Simulation summary

## amorphous SiO2 with 4.1 OH per nm², SiH3(NSi2H6) adsorbed, 1.45 nm² cell
transition-state theory on rev-vdW-DF2//r2SCAN+rVV10 results
remark: not checked against measurements; one patch of a glass that a learned potential made; the slab has a lower form
Arrhenius parameter Ea of molecular desorption at 250 °C: 0.54 eV
log10 k_des (k_des in s⁻¹) for desorption of the intact molecule at 150 °C: 10.9
log10 k_des (k_des in s⁻¹) for desorption of the intact molecule at 250 °C: 12.1
log10 k_des (k_des in s⁻¹) for desorption of the intact molecule at 350 °C: 13.0